{"compound": "wurtzite AlN", "system": "vacancy–silicon defect pair (V_Al–Si_Al), charge +1, spin 3/2, about C1 symmetry, nucleus: Al with 4 N at 1.87 to 1.89 Å, 1.88 Å from the atom with the most spin", "method": "r2SCAN on HSE06 geometries", "remark": "the ground state is unsure", "²⁷Al CQ [MHz]": -3.16, "Voronoi spin population of the atom [electrons]": -0.002}
{"compound": "alpha-Al2O3", "system": "silicon–carbon defect pair (Si_Al–C_Al), charge -1, spin 1/2, about C1 symmetry, nucleus: Al with 6 O at 1.81 to 2.07 Å, 2.82 Å from the atom with the most spin", "method": "hybrid DFT (HSE06)", "²⁷Al CQ [MHz]": 2.70, "ηQ": 0.14, "Voronoi spin population of the atom [electrons]": 0.006, "l = 0 projected spin population in the atom's PAW sphere [electrons]": 0.002, "p-orbital spin population in the atom's PAW sphere [electrons]": 0.003, "d-orbital spin population in the atom's PAW sphere [electrons]": 0.001}